Computed values

Calculations on AlMgKH6 (I4/mmm, no. 139) (species: H2, start: crystal) with r2SCAN meta-GGA (remark: the crystal is unstable) yield a mean reaction energy for full H2 release of 0.62 eV per molecule.